GGA-PBEsol predicts that SnS$_2$ (tin(IV) sulfide) (Fd$\bar{3}$m) (sheared by +5.4% between the [001] and [110] axes) has a minimum optical phonon frequency ω$_{min}$ at the Γ point (imaginary modes negative) of 54.16 cm⁻¹.

HSE predicts that SrCa$_3$Pb$_2$Sn$_2$O$_{12}$ (P1) has a conduction-band effective mass of 0.42 m_e.

WC gives L12 TiNi$_3$ (Pm$\bar{3}$m) a calculated bandgap of 0.00 eV.

HSE06+D3(BJ) gives LuScCCl$_2$ (P2/m) a formation energy of -1.82 eV per atom.

GGA-PBEsol gives CdAlAsS (R3m) (remark: doubtful) a mean clamped-ion dielectric constant of 7.898 and a static refractive index n(0) averaged over directions of 2.810.

sX-LDA predicts that Bi$_4$As$_2$S$_3$ (P$\bar{3}$m1) has a cell volume per atom of 25.6 Å³/atom.

HSE gives LaPdGaN (P4/nmm) a calculated bandgap of 0.00 eV.

HSE gives Mg$_2$CdHgS$_2$Se$_2$ (Pmm2) (+3% biaxial strain parallel to (010)) a calculated lowest direct band-gap energy E$_{dir}$ of 1.985 eV.